When Sr4Cu4Sb3As (space group I4mm) is calculated with SevenNet-l3i5 (machine-learned potential), the heat of formation is -0.7 eV atom⁻¹. We ran HSEsol on a Ba-for-Sr substitution in SrPtPd2As (space group C2/m) (1/6 substitution) and found that its density of states within about 0.4 eV of the Fermi energy is 0.349 states/eV per atom. When LaCe3Co2Ni2N2 (space group Fmmm) is calculated with SevenNet-l3i5 (machine-learned potential), the mean atomic volume is 18 Å³ per atom. When ordered Mg0.75Zn0.25O (space group P4/nmm) is calculated with r2SCAN+rVV10, the mean atomic volume is 9 Å³ per atom. We ran DFT-PBEsol on Co substituting for Al in MnAl12 (space group Im-3) (8.33% Co) and found that its density of states within about 0.4 eV of the Fermi energy is 0.499 states/eV per atom. We ran optB88-vdW on F substituting for O in IrO2 (space group Pa-3) (6.25% F) and found that its density of states within about 0.4 eV of the Fermi energy is 0.604 states/eV per atom. When YbPd4Pt (space group Cmmm) is calculated with LAK, the density of states within about 0.4 eV of the Fermi energy is 0.728 states/eV per atom. We ran DFT-r2SCAN on HfIr6Ga5 (space group Immm) and found that its density of states within about 0.4 eV of the Fermi energy is 0.273 states/eV per atom. When Rb4TeSSe4 (space group Cm) is calculated with DFT-HSE06, the calculated bandgap is 1.8 eV. We ran TPSS on a Fe-for-Si substitution in SiWO5 (space group C2/c) (1/4 substitution) and found that its total spin moment m_s of the cell is 4 μB and its max. atomic spin moment m_s is 2.990 μB. When a neutral vacant S site in Pb4SSe2Te (space group P-1) (32-atom supercell) is calculated with DFT-r2SCAN, the calculated maximum gap around the Fermi energy is 0.381 eV and the calculated gap between the highest occupied and lowest unoccupied levels is 0.381 eV. When a neutral O interstitial in copper sulfate (space group P-42c) (24-atom supercell) is calculated with DFT-PBEsol, the largest host-atom relaxation distance is 0.651 Å.